When NbW₃TiC₅ (P3m1, trigonal) is calculated with PET-OMat-S (machine-learned potential), the modulus of rigidity (Hill average) is 167.7 GPa, the VRH Young's modulus is 427.3 GPa, the elastic stiffness c11 is 563.5 GPa, the elastic stiffness c12 is 176.1 GPa, the elastic stiffness c13 is 151.3 GPa and the elastic stiffness c33 is 765.7 GPa.
When Cu₃SbTe₄ (P4̄3m, cubic) is calculated with SevenNet-0 (machine-learned potential), the modulus of rigidity (Hill average) is 7.67 GPa, the VRH Young's modulus is 21.74 GPa, the elastic stiffness c11 is 49.23 GPa, the elastic stiffness c12 is 41.23 GPa, the elastic stiffness c44 is 11.83 GPa and the maximum zone-centre vibrational frequency of the computational cell is 167.3 1/cm.
When Mg₂SiTe₄ (I4̄2m, tetragonal) is calculated with vdW-DF, the modulus of rigidity (Hill average) is 11.00 GPa, the VRH Young's modulus is 28.66 GPa, the elastic stiffness c11 is 37.87 GPa, the elastic stiffness c12 is 12.34 GPa, the elastic stiffness c13 is 21.63 GPa and the elastic stiffness c33 is 30.57 GPa.
We ran PET-OMAD-S (machine-learned potential) on Ba2Ca6Zn3Ag (I4mm) and found that its modulus of rigidity (Hill average) is 14.18 GPa, its VRH Young's modulus is 35.09 GPa, its maximum zone-centre vibrational frequency of the computational cell is 176.2 1/cm, its BaCa₃Zn₂–BaCa₃Ag₂ mixing energy (P4mm endmembers as reference) is -0.179 meV atom⁻¹, its isotropic Poisson ratio (VRH) is 0.237 and its polycrystalline longitudinal sound velocity is 3.395 km/s.
We ran EAM (force field) on Ta4Pd (I4/mmm) and found that its modulus of rigidity (Hill average) is 60.10 GPa, its VRH Young's modulus is 163.0 GPa, its elastic stiffness c11 is 238.4 GPa, its elastic stiffness c12 is 162.2 GPa, its elastic stiffness c13 is 164.3 GPa and its elastic stiffness c33 is 237.1 GPa.
When ScHfW4 (F-43m) is calculated with PET-OMAD-S (machine-learned potential), the modulus of rigidity (Hill average) is 79.48 GPa, the VRH Young's modulus is 210.7 GPa, the elastic stiffness c11 is 291.2 GPa, the elastic stiffness c12 is 155.6 GPa, the elastic stiffness c44 is 88.38 GPa and the isotropic Poisson ratio (VRH) is 0.325.
When NaLiMg₂I₆ (Cm, monoclinic) is calculated with PET-MAD-S 1.6 (machine-learned potential), the modulus of rigidity (Hill average) is 6.68 GPa, the VRH Young's modulus is 17.15 GPa, the isotropic Poisson ratio (VRH) is 0.282, the polycrystalline longitudinal sound velocity is 2.425 km/s, the polycrystalline transverse sound velocity is 1.335 km/s and the θD^el is 132.7 K.
When LaCdSi₂ (P3̄m1, trigonal) is calculated with PET-MAD-S 1.6 (machine-learned potential), the modulus of rigidity (Hill average) is 29.29 GPa, the VRH Young's modulus is 77.00 GPa, the elastic stiffness c11 is 118.3 GPa, the elastic stiffness c12 is 52.23 GPa, the elastic stiffness c13 is 45.20 GPa and the elastic stiffness c33 is 103.5 GPa.
We ran DFT (LDA) on In₂Al₂AsBi₃ (P4̄m2, tetragonal) and found that its modulus of rigidity (Hill average) is 19.76 GPa, its VRH Young's modulus is 52.11 GPa, its elastic stiffness c11 is 75.64 GPa, its elastic stiffness c12 is 31.93 GPa, its elastic stiffness c13 is 38.00 GPa and its elastic stiffness c33 is 63.88 GPa.
When Sn2ZrS4Se2 (P3m1) is calculated with MACE-MPA-0+D3(BJ) (machine-learned potential), the modulus of rigidity (Hill average) is 22.84 GPa, the VRH Young's modulus is 56.98 GPa, the elastic stiffness c11 is 124.4 GPa, the elastic stiffness c12 is 36.98 GPa, the elastic stiffness c13 is 9.65 GPa and the elastic stiffness c33 is 39.49 GPa.
When Ta₂WRh (Fm3̄m, cubic) is calculated with PET-OMat-S (machine-learned potential), the modulus of rigidity (Hill average) is 85.53 GPa, the VRH Young's modulus is 228.8 GPa, the elastic stiffness c11 is 338.2 GPa, the elastic stiffness c12 is 182.4 GPa, the elastic stiffness c44 is 91.05 GPa and the isotropic Poisson ratio (VRH) is 0.337.
We ran PET-OMat-S (machine-learned potential) on ScZrRuCo (P4mm, tetragonal) and found that its modulus of rigidity (Hill average) is 65.01 GPa, its VRH Young's modulus is 168.7 GPa, its elastic stiffness c11 is 264.1 GPa, its elastic stiffness c12 is 85.70 GPa, its elastic stiffness c13 is 75.38 GPa and its elastic stiffness c33 is 248.7 GPa.